Computed values

With r2SCAN+rVV10, we obtain for antipolar Hf$_{0.5}$Zr$_{0.5}$O$_{2}$, orthorhombic, SG 61 (Pbca) (lattice-matched to the polar phase's (111) plane under 0% biaxial strain, own minimum-energy orientation, cation disorder from a single Hf$_{16}$Zr$_{16}$O$_{64}$ SQS) a volume per cation site of 33.35 Å³ and a mean in-plane stress (positive if tensile) of 1.0 GPa.

Calculations on Ba-substituted polar orthorhombic HfO$_{2}$ with Ba on 3.12% of cation sites and 1.56% of the O sites vacant to compensate it ((001) film, ε$_{xx}$ = ε$_{yy}$ = 0%, single SQS cell (Hf$_{31}$BaO$_{63}$)) with r2SCAN+rVV10 yield a volume per cation site of 33.42 Å³, a mean polar displacement of the anions from their fluorite sites of 0.289 Å and a mean in-plane stress (positive if tensile) of 0.0 GPa.

With r2SCAN+rVV10, we obtain for antipolar orthorhombic (Pbca) Hf0.5Zr0.5O2 with W on 6.25% of the cation sites and compensating vacancies on 3.12% of the cation sites (stress-free, one quasi-random Zr15Hf14W2O64 cell) a volume per cation site of 33.05 Å³.

With r2SCAN+rVV10, we obtain for Mg-substituted polar orthorhombic ZrO$_{2}$ with Mg on 3.12% of cation sites and 1.56% of the O sites vacant to compensate it ((001) film, ε$_{xx}$ = ε$_{yy}$ = -2%, single SQS cell (Zr$_{31}$MgO$_{63}$)) a volume per cation site of 32.98 Å³, a mean polar displacement of the anions from their fluorite sites of 0.290 Å and a mean in-plane stress (positive if tensile) of -9.4 GPa.